| compound | symmetry | case | functional | remark | formation energy per atom [eV atom⁻¹] |
|---|---|---|---|---|---|
| SrPd2Bi | Pna21 | - | MS1 | doubtful: it includes the strain energy of another functional's geometry | -0.67 |
| CdMg$_3$O$_8$Zn$_4$ | C2, #5 | - | r²SCAN | - | -2.00 |
| Co$_8$Mn$_4$Ta$_3$V | Pm$\bar{3}$m, #221 | - | PBEsol | - | -0.11 |
| RhS$_3$Sb | P2$_1$/m, #11 | - | r2SCAN+D3(BJ)+SOC | - | -0.47 |
| Al$_3$Co$_2$Zn | P4/mmm, #123 | - | LDA | doubtful: it includes the strain energy of another functional's geometry | -0.38 |
| Y2NiF8 | C2/m | - | r2SCAN+rVV10 | - | -3.87 |
| I$_2$O$_2$Sr$_2$Zn | I4/mmm, #139 | two-dimensional (2D) nanosheet, 1 layer | r2SCAN+D4 | doubtful: it includes the strain energy of another functional's geometry | -2.27 |
| Hf$_2$TaTe$_6$ | C2/m, #12 | - | SevenNet-0 (machine-learned potential) | doubtful: it includes the strain energy of another functional's geometry | -0.67 |